DFT results

| formula | system | functional | remark | result |
|---|---|---|---|---|
| COOH adsorbed on Ru(10-15) precovered with 2.2 tmm per nm² | 1.35 nm² cell, tmm: trimethylenemethane | rev-vdW-DF2 | the layer rearranges into a lower form than its reference; the search may have missed a lower arrangement of the layer | net Bader charge of the adsorbate -0.50 e; ΔΦ_ads -0.12 eV; ω_max of the adsorbate (harmonic) 3476 1/cm |
| cyclo[C(O)CCHCHCHCH] adsorbed on Ir(100) | - | rev-vdW-DF2 | - | net Bader charge of the adsorbate -0.55 e; adsorption-induced work function shift Δφ for a surface area of 1.19 nm² per adsorbate -0.81 eV; ω_max of the adsorbate (harmonic) 3081 1/cm |